compound  space group  case  theory  density of states N(E) averaged over approximately EF ± 0.2 eV [states/eV per atom]
MgScPd4Sn2  R-3m  (11-20) surface, 4.6 Å film  DFT (PBEsol)  0.594